Calculated properties

- short-circuited Pt(111)/wurtzite Al0.67Sc0.33N(0001)/Pt(111) capacitor, 8 cation planes thick, ordered alloy with zigzag chains of the rarer cation, fcc Pt strained to fit the film, abrupt single-domain model, with Sc in place of all the outermost cations at its top interface, polarized away from the top interface, planes counted from the interface that the polarization points away from: r2SCAN+rVV10 (remark: not checked against measurements) electronic density of states D(E_F) in cation layer 1 0.040 per eV per cation, electronic density of states D(E_F) in cation layer 2 0.0026 per eV per cation, electronic density of states D(E_F) in cation layer 3 0.00032 per eV per cation, electronic density of states D(E_F) in cation layer 4 0.00010 per eV per cation, electronic density of states D(E_F) in cation layer 5 0.00037 per eV per cation, electronic density of states D(E_F) in cation layer 6 0.00082 per eV per cation